First-principles data

Task: estimate the r²SCAN result for an O atom (bonded to 2 In and 2 Zn; 3.12 Å from the defect) at interstitial H (charge -1; as a hydroxyl; nearest metals In at 2.5 Å, Zn at 2.6 Å, In at 2.8 Å, Zn at 2.8 Å and Zn at 2.8 Å) in amorphous InGaZnO4 of low density (4.75 g/cm³) (remark: not checked against measurements; a learned potential made the glass; metals trap two of the electrons, and in HSE06 such forms are almost never as stable as charge +1; includes a lasting rearrangement of the glass; without the cell's charged background, about 0.2 eV higher per unit of positive charge; with the core hole its sign may differ).
Answer: initial-state O 1s core-level shift (CLS) from the mean O binding energy in the defect-free film 0.71 eV and O 1s binding energy shift in the initial-state approximation, relative to the same atom without the defect 0.19 eV